Within r2SCAN, the barium palladium platinum antimonide Ba$_{2}$Pd$_{4}$PtSb$_{3}$ [#115] is found to have a DOS at the Fermi level of 0.57 per eV per atom. Within r2SCAN, the lanthanum palladium copper germanide La$_{2}$PdCuGe$_{4}$ [#38] is found to have an EFG tensor eigenvalue V$_{zz}$ for Pd of 1.59 ×10²¹ V/m², an asymmetry parameter η of the Pd EFG tensor of 0.52, a magnitude of e²qQ/h at the Pd site of 25.4 MHz, a frequency of the uppermost Pd NQR line of 7.27 MHz, an EFG tensor eigenvalue V$_{zz}$ for Cu of -0.65 ×10²¹ V/m² and an asymmetry parameter η of the Cu EFG tensor of 0.42.